Simulation summary

## FeRhPd(100) (P4/nmm, no. 129), 4.0 Å film
HSE06 results
computed Eg: 0.00 eV

## ScBi2S4Cl (C2/m), (010) surface, 9.8 Å film
SOGGA results
electron affinity (EA): 4.74 eV

## Sc2TiGa9 (P4/mmm), Si substituting for Ga (site 4 of 4), 1 in 18
r2SCAN results
cell parameter a: 4.026 Å
unit-cell edge length c: 12.09 Å
mean dopant-site bond length (CN = 12): 2.824 Å
relative change in mean atomic volume: -0.226 %

## Al₂B₃P₄As(112̄0) (R3m, no. 160), 6.9 Å film
r2SCAN results
ionization potential (IP): 5.60 eV

## Hf₃N(112̄0) (R3̄c, no. 167), 11.0 Å film
HSE12s results
workfunction: 3.28 eV

## Au₆Zn₈Sn (R3̄, no. 148), Ga substituting for Zn (Ga_Zn) (6-fold site), 1 in 16
LDA results
remark: doubtful
density of states within about 0.4 eV of the Fermi energy: 0.244 states/eV per atom

## NiRu₂Cu₂Al₅ (Cm, no. 8)
PET-OMat-S (machine-learned potential) results
elastic Debye temperature θD: 421.5 K

## InBiS, I substituting for S in a sheet, 1 in 12
PBEsol results
computed maximum gap around the Fermi energy: 1.053 eV
computed energy gap between occupied and unoccupied states: 0.000 eV